Computed values

Formula; Symmetry; Case; Functional; Isomer shift (IS) at the Sb site relative to InSb [mm/s]; Mössbauer quadrupole coupling of antimony [mm/s]; Principal component of the electric field gradient at the antimony site [×10²¹ V/m²]; (Vxx − Vyy)/Vzz at the Sb site
hexagonal Ti5SiSb3; P63/mcm; recoil-free γ-ray resonance absorption by antimony-121; r2SCAN; 1.81; 4.52; -10.3; 0.66
monoclinic Ca4RhSb (calcium rhodium antimonide); C2/c; recoil-free γ-ray resonance absorption by antimony-121; r2SCAN; 1.07; -3.42; 7.81; 0.01